r²SCAN ΔSCF predicts that Y on Al's site next to Zn on Al's site in alpha-Al2O3 (space group R-3c) (charge -1, atom: Y with 6 O at 2.04 to 2.33 Å, part of the defect) (remark: such values missed their lab check, which had only other elements) has an Y 3d BE shift referenced to the yttrium-on-aluminum defect with charge 0 of -0.53 eV, an initial-state contribution to the Y 3d core-level shift relative to substitutional Y on the Al site in charge state 0 of -0.55 eV and an Y 3d XPS shift due to final-state effects (referenced to yttrium substituting for aluminum in the 0 charge state) of 0.02 eV.

HSE06 ΔSCF on r²SCAN geometries gives a N–Y defect pair (NO–YZr) in Hf1 O4 Zr1 (space group Pc) (polar orthorhombic phase, Hf and Zr in alternate (001) planes, charge +2, on the O site with 2 Hf at 2.04 to 2.13 Å and 1 Zr at 2.17 Å, atom: Y with 7 O at 2.14 to 2.98 Å, part of the defect) (remark: such values missed their lab check, which had only other elements) an Y 3d BE shift referenced to the yttrium-on-hafnium defect with charge -1 of 0.77 eV.